Computed values

formula; system; theory; remark; result
SiMe3(OMe) adsorbed on bare Ge(100), with buckled dimers (p(2×2)); adsorbed as the whole molecule, 0.78 per square nanometre; r2SCAN+rVV10; -; "deformation energy of the substrate 0.12 eV; adsorbate deformation energy 0.17 eV; E_int between the deformed adsorbate and surface -1.32 eV; dispersion component of the adsorption energy from the nonlocal correlation functional -0.39 eV"
CH4 adsorbed on Si(100)-(2×1), with one Cl on each dimer atom; coverage 0.85 per nm², intact; r2SCAN+rVV10; -; "deformation energy of the substrate 0.00 eV; adsorbate deformation energy 0.00 eV; E_int between the deformed adsorbate and surface -0.11 eV; dispersion component of the adsorption energy from the nonlocal correlation functional -0.07 eV; change in zero-point vibrational energy on adsorption 0.02 eV; top harmonic vibrational wavenumber of the adsorbate 3151 cm^-1"
octafluorocyclobutane adsorbed on Ru(0001), with a full layer of H in fcc hollows; coverage 0.99 per nm², intact; r2SCAN+rVV10; -; "deformation energy of the substrate 0.00 eV; adsorbate deformation energy 0.01 eV; E_int between the deformed adsorbate and surface -0.41 eV; dispersion component of the adsorption energy from the nonlocal correlation functional -0.34 eV"
AlMe2(OiPr) adsorbed on bare Co(0001); adsorbed as the whole molecule, 0.68 per square nanometre; r2SCAN+rVV10; at best metastable, as a reacted form is lower in r2SCAN+rVV10; "deformation energy of the substrate 0.22 eV; adsorbate deformation energy 0.87 eV; E_int between the deformed adsorbate and surface -2.95 eV; dispersion component of the adsorption energy from the nonlocal correlation functional -0.70 eV"
HfBr4 on non-crystalline SiO2 with 4.1 F per nm²; adsorbed as the whole molecule, 0.69 per square nanometre; r2SCAN+rVV10; "one small patch, and a learned potential made the glass; the surface is metastable, as it has a lower form"; "deformation energy of the substrate 0.03 eV; adsorbate deformation energy 0.05 eV; E_int between the deformed adsorbate and surface -0.66 eV; dispersion component of the adsorption energy from the nonlocal correlation functional -0.47 eV; change in zero-point vibrational energy on adsorption 0.01 eV; top harmonic vibrational wavenumber of the adsorbate 278 cm^-1"
HBr on AlN(0001) with the top Al atoms 75% NH2- and 25% NH3-covered; adsorbed as the whole molecule, 1.00 per square nanometre; r2SCAN+rVV10; "the slab has an unscreened polarization field; at best metastable, as a reacted form is lower in r2SCAN+rVV10"; "deformation energy of the substrate 0.00 eV; adsorbate deformation energy 0.00 eV; E_int between the deformed adsorbate and surface -0.22 eV; dispersion component of the adsorption energy from the nonlocal correlation functional -0.11 eV; change in zero-point vibrational energy on adsorption 0.03 eV; top harmonic vibrational wavenumber of the adsorbate 2570 cm^-1"
pyridine adsorbate on a bare Mo(110) slab; adsorbed as the whole molecule, 0.89 per square nanometre; r2SCAN+rVV10; -; "deformation energy of the substrate 0.26 eV; adsorbate deformation energy 1.47 eV; E_int between the deformed adsorbate and surface -4.90 eV; dispersion component of the adsorption energy from the nonlocal correlation functional -0.63 eV"
bis(hexafluoroacetylacetonato)copper adsorbed on bare Cu(111); adsorbed as the whole molecule, 0.67 per square nanometre; r2SCAN+rVV10; partly dissociated, with a bond stretched by over 18%; "deformation energy of the substrate 0.16 eV; adsorbate deformation energy 2.66 eV; E_int between the deformed adsorbate and surface -4.84 eV; dispersion component of the adsorption energy from the nonlocal correlation functional -1.15 eV"
H2O adsorbed on GaN(10-10), with one OH on each top Ga and one H on each top N; coverage 1.01 per nm², intact; r2SCAN+rVV10; -; "deformation energy of the substrate 0.14 eV; adsorbate deformation energy 0.03 eV; E_int between the deformed adsorbate and surface -0.85 eV; dispersion component of the adsorption energy from the nonlocal correlation functional -0.11 eV; change in zero-point vibrational energy on adsorption 0.09 eV; top harmonic vibrational wavenumber of the adsorbate 3856 cm^-1"
WOCl4 on an initially clean (110) surface of NiAl; adsorbed as the whole molecule, 1.08 per square nanometre; r2SCAN+rVV10; partly dissociated, with a bond stretched by over 18%; "deformation energy of the substrate 0.31 eV; adsorbate deformation energy 3.12 eV; E_int between the deformed adsorbate and surface -5.93 eV; dispersion component of the adsorption energy from the nonlocal correlation functional -0.63 eV; change in zero-point vibrational energy on adsorption 0.00 eV; top harmonic vibrational wavenumber of the adsorbate 830 cm^-1"
AlMe2Cl adsorbed on bare monoclinic HfO2(-111); adsorbed as the whole molecule, 0.76 per square nanometre; r2SCAN+rVV10; -; "deformation energy of the substrate 0.80 eV; adsorbate deformation energy 0.92 eV; E_int between the deformed adsorbate and surface -4.66 eV; dispersion component of the adsorption energy from the nonlocal correlation functional -0.43 eV"
AlMe3 adsorbed on bare α-MoO3(010); coverage 0.77 per nm², intact; r2SCAN+rVV10; "the gap nearly closes, so it's sensitive to the cell and method; at best metastable, as a reacted form is lower in r2SCAN+rVV10"; "deformation energy of the substrate 0.11 eV; adsorbate deformation energy 0.22 eV; E_int between the deformed adsorbate and surface -1.19 eV; dispersion component of the adsorption energy from the nonlocal correlation functional -0.30 eV"
SiH3(NiPr2)/CoSi2(111) adsorption system, bare substrate with Si-Co-Si trilayer termination; adsorbed as the whole molecule, 0.91 per square nanometre; r2SCAN+rVV10; at best metastable, as a reacted form is lower in r2SCAN+rVV10; "deformation energy of the substrate 0.04 eV; adsorbate deformation energy 0.15 eV; E_int between the deformed adsorbate and surface -0.93 eV; dispersion component of the adsorption energy from the nonlocal correlation functional -0.45 eV"
CoCp2 adsorbed on hydroxylated hexagonal La2O3(0001), with 10.0 OH per nm²; adsorbed as the whole molecule, 0.83 per square nanometre; r2SCAN+rVV10; "one of several forms of this termination; the surface is metastable, as it has a lower form"; "deformation energy of the substrate 0.07 eV; adsorbate deformation energy 0.02 eV; E_int between the deformed adsorbate and surface -0.87 eV; dispersion component of the adsorption energy from the nonlocal correlation functional -0.50 eV"
TaCl5 on non-crystalline Al2O3 with 7.2 F per nm²; adsorbed as the whole molecule, 0.90 per square nanometre; r2SCAN+rVV10; "one small patch, and a learned potential made the glass; the surface is metastable, as it has a lower form; a bond of the surface opens"; "deformation energy of the substrate 6.91 eV; adsorbate deformation energy 2.73 eV; E_int between the deformed adsorbate and surface -11.13 eV; dispersion component of the adsorption energy from the nonlocal correlation functional -0.42 eV; change in zero-point vibrational energy on adsorption 0.03 eV; top harmonic vibrational wavenumber of the adsorbate 504 cm^-1"
SiH2I2 on hydroxylated wurtzite ZnO (10-10) with 3.0 on-top OH, 3.0 bridging OH and 3.0 co-adsorbed H2O molecules per nm²; adsorbed as the whole molecule, 0.75 per square nanometre; r2SCAN+rVV10; at best metastable, as a reacted form is lower in r2SCAN+rVV10; "deformation energy of the substrate 1.52 eV; adsorbate deformation energy 2.27 eV; E_int between the deformed adsorbate and surface -5.14 eV; dispersion component of the adsorption energy from the nonlocal correlation functional -0.49 eV; change in zero-point vibrational energy on adsorption 0.04 eV; top harmonic vibrational wavenumber of the adsorbate 2310 cm^-1"
chlorine atom bound to the bare platinum(111) surface; coverage of 0.94 × 10¹⁴ cm⁻²; r2SCAN+rVV10; the program warned about an electronic state; "deformation energy of the substrate 0.29 eV; E_int between the deformed adsorbate and surface -3.29 eV; dispersion component of the adsorption energy from the nonlocal correlation functional -0.22 eV; change in zero-point vibrational energy on adsorption 0.03 eV; top harmonic vibrational wavenumber of the adsorbate 233 cm^-1"
HCl adsorbed on H-terminated 4H-SiC(0001), with one H on each top Si atom; adsorbed as the whole molecule, 1.02 per square nanometre; r2SCAN+rVV10; -; "deformation energy of the substrate 0.00 eV; adsorbate deformation energy 0.00 eV; E_int between the deformed adsorbate and surface -0.11 eV; dispersion component of the adsorption energy from the nonlocal correlation functional -0.08 eV; change in zero-point vibrational energy on adsorption 0.02 eV; top harmonic vibrational wavenumber of the adsorbate 2875 cm^-1"
MgCp2 adsorbed on β-Si3N4(0001) with 6.0 OH and 6.0 NH per nm²; adsorbed as the whole molecule, 0.67 per square nanometre; r2SCAN+rVV10; the surface is metastable, as it has a lower form; "deformation energy of the substrate 0.34 eV; adsorbate deformation energy 0.52 eV; E_int between the deformed adsorbate and surface -1.48 eV; dispersion component of the adsorption energy from the nonlocal correlation functional -0.50 eV"
HCHO on an initially clean (110) surface of RuAl; adsorbed as the whole molecule, 1.00 per square nanometre; r2SCAN+rVV10; -; "deformation energy of the substrate 0.24 eV; adsorbate deformation energy 2.07 eV; E_int between the deformed adsorbate and surface -4.27 eV; dispersion component of the adsorption energy from the nonlocal correlation functional -0.23 eV; change in zero-point vibrational energy on adsorption 0.02 eV; top harmonic vibrational wavenumber of the adsorbate 3051 cm^-1"
SiH2(NMe2)2 adsorbed on hydroxylated monoclinic ZrO2(-111), with 4.5 bridging OH per nm²; adsorbed as the whole molecule, 0.75 per square nanometre; r2SCAN+rVV10; a bond of the surface opens; "deformation energy of the substrate 2.08 eV; adsorbate deformation energy 3.81 eV; E_int between the deformed adsorbate and surface -7.73 eV; dispersion component of the adsorption energy from the nonlocal correlation functional -0.65 eV"
SiH2I2 adsorbed on bare bixbyite Y2O3(111); coverage 0.52 per nm², intact; r2SCAN+rVV10; at best metastable, as a reacted form is lower in r2SCAN+rVV10; "deformation energy of the substrate 0.02 eV; adsorbate deformation energy 0.01 eV; E_int between the deformed adsorbate and surface -0.73 eV; dispersion component of the adsorption energy from the nonlocal correlation functional -0.35 eV; change in zero-point vibrational energy on adsorption 0.01 eV; top harmonic vibrational wavenumber of the adsorbate 2230 cm^-1"
benzaldehyde adsorbed on TiN(111), with a full layer of O in the places of the next N; adsorbed as the whole molecule, 1.08 per square nanometre; r2SCAN+rVV10; "an idealized termination; a bond of the surface opens"; "deformation energy of the substrate 1.55 eV; adsorbate deformation energy 0.33 eV; E_int between the deformed adsorbate and surface -2.90 eV; dispersion component of the adsorption energy from the nonlocal correlation functional -0.40 eV"
SiMe2Cl2 adsorbed on bare cubic TaN(100), distorted; coverage 0.65 per nm², intact; r2SCAN+rVV10; "partly dissociated, with a bond stretched by over 18%; the thin slab distorts; the surface is metastable, as it has a lower form; at best metastable, as a reacted form is lower in r2SCAN+rVV10"; "deformation energy of the substrate 0.50 eV; adsorbate deformation energy 3.03 eV; E_int between the deformed adsorbate and surface -6.03 eV; dispersion component of the adsorption energy from the nonlocal correlation functional -0.58 eV"